DFT results

At the DFT-PBE level, hexagonal HfRuN$_2$ (P-6m2) shows a density of states within about 0.2 eV of the Fermi level of 0.715 states/eV per atom and a mean Fermi velocity of 2.671 10⁵ m/s.
According to DFT-PBEsol, orthorhombic ordered Ba$_{0.5}$Sr$_{0.5}$Hf$_{0.5}$Zr$_{0.5}$O$_3$ (Pmmm) has a lattice constant a of 4.142 Å, a lattice constant b of 5.860 Å, a lattice constant c of 5.862 Å, a density of 6.894 g/cm³, a mean distance to the nearest neighbour of 2.239 Å and a shortest distance from O to its first shell of neighbours of 2.066 Å.
According to PET-OMat-S+D3(BJ) (machine-learned potential), a sheet of SnSiSSe3 (on the lattice of SnGeSSe3) (remark: without LO-TO splitting) has a highest zone-center phonon frequency of 409 cm⁻¹.
According to DFT-PBEsol, monoclinic ordered Hf$_{0.5}$Zr$_{0.5}$O$_2$ (Pc) (remark: without LO-TO splitting) has a highest zone-center phonon frequency of 725 cm⁻¹.